DFT results

Pd2NiTe6 (P-3m1, trigonal)
functional: r2SCAN+rVV10
E_form: -0.30 eV/atom

Cs2Se2 (Immm)
functional: DFT-PBEsol
E_form: -0.96 eV/atom

ZnNa2Br4 (Pc, monoclinic)
functional: r2SCAN+rVV10
E_form: -1.40 eV/atom

AgCdTaS4 (I222)
functional: r2SCAN+rVV10
E_form: -0.70 eV/atom

TlMg2 (Pnma, orthorhombic)
functional: DFT (r2SCAN)
E_form: -0.06 eV/atom

Na2KBAs2 (I4/mmm, tetragonal)
functional: r2SCAN+rVV10
E_form: -0.40 eV/atom

ScGa3Al2 (P4mm)
functional: DFT (r2SCAN)
E_form: -0.32 eV/atom

Na2F (R-3m, rhombohedral)
functional: r2SCAN+rVV10
E_form: -1.87 eV/atom

CdCs3H4F (I4/mcm, tetragonal)
functional: DFT (r2SCAN)
E_form: -0.84 eV/atom

ThGeO4 (F-43m, cubic), nonmagnetic calculation
functional: DFT (r2SCAN)
E_form: -2.65 eV/atom

Al4C3 (Fd-3m, cubic)
functional: hybrid DFT (HSE06)
E_form: -0.17 eV/atom
experiment: Al4C3 (R-3m): formation enthalpy -215.8 kJ/mol (298 K)

YSiB3O8 (P212121, orthorhombic)
functional: DFT (LDA)
E_form: -3.12 eV/atom

SnSr2Te3 (Immm, orthorhombic)
functional: DFT (r2SCAN)
E_form: -1.41 eV/atom

SrPdP (P-6m2)
functional: DFT (r2SCAN)
E_form: -1.12 eV/atom

RbSb4O6Cl (P6/mmm, hexagonal)
functional: r2SCAN+rVV10
E_form: -1.50 eV/atom

LiCo2O4 (P2/m)
functional: r2SCAN+U
E_form: -1.36 eV/atom